DFT results

According to HISS+SOC, cubic PtIrSi (110) (#216) (t_film = 9.9 Å) (remark: doubtful: it includes the strain energy of another functional's geometry) has a specific surface energy of 2.36 J/m^2. According to HSE06, double perovskite NbInSr2O6 (010) (#14) (t_film = 5.8 Å) has a specific surface energy of 0.96 J/m^2. At the HSEsol level, monoclinic BeP2 (001) (#14) (t_film = 3.4 Å) (remark: doubtful: it includes the strain energy of another functional's geometry) shows a specific surface energy of 0.96 J/m^2. At the rev-vdW-DF2 level, trigonal Cu2SrSe2 (11-20) (#164) (t_film = 6.2 Å) (remark: doubtful: it includes the strain energy of another functional's geometry) shows a specific surface energy of 0.53 J/m^2.